r2SCAN gives the (100) surface of Ca4Al2Si2O11 (C2) a surface energy of 1.44 J/m^2.
r2SCAN predicts that the (20-21) surface plane of HfTi2 (P6/mmm, No. 191) has a surface energy of 2.02 J/m^2.